Calculated properties

formula, space group, case, functional, remark, result
hexagonal LaCoNi, P-6m2, "neutral Ni-on-Co antisite (Ni_{Co}), periodic cell with 24 atoms", r2SCAN, "doubtful: the average over energy may be far from the value at the Fermi level itself, and can even change the other way", density of states within about 0.4 eV of the Fermi level 0.916 states/eV per atom
CdZnSSe, Pmn21, "(110) surface, 14.0 Å film", PBEsol, -, electron affinity 4.34 eV